Computed values

Compound  Space group  System  Theory  Remark  Formation energy [eV per atom]
MgZnAs2O7  C2/m  C2 order with 67% unlike pairs  PBEsol+D3  doubtful: it includes the strain energy of another functional's geometry  -1.6
HfZr3O8  P-42m, #111  -  r2SCAN  -  -3.8
W4GeC3  P-43m, #215  -  PBEsol  -  0.6
NaSmS2  P4/mmm, #123  -  PBE  -  -1.6
TiTaS4  P-3m1, #164  -  r2SCAN+rVV10  -  -1.4
V3GeTe5Se  Fmm2, #42  -  r2SCAN  doubtful: it includes the strain energy of another functional's geometry  -0.3
ZrTiCrN3  P3m1, #156  -  PBE  not the ground state; doubtful: it includes the strain energy of another functional's geometry  -1.3
LuYAl2O6  Pmma, #51  Pmma order with 67% unlike pairs  SevenNet-l3i5 (machine-learned potential)  -  -3.3
InBGaAl2N5  R3m  -  r2SCAN  -  -0.7
PdCo2F6  Cmce, #64  -  PBE+U  -  -2.0
Ga5BN4As2  P3m1, #156  -  PET-MAD-S 1.6 (machine-learned potential)  -  -0.3
Cs6CdZnBr10  I-42m, #121  -  PBE+D3  doubtful: it includes the strain energy of another functional's geometry  -1.9